First-principles data

EtOH adsorbed on TiN(111), with a full layer of F in the places of the next N, coverage 1.08 per nm², intact by r2SCAN+rVV10 (remark: an idealized termination) → minimum nonbonded O(ads)···Ti(surf) distance 3.57 angstrom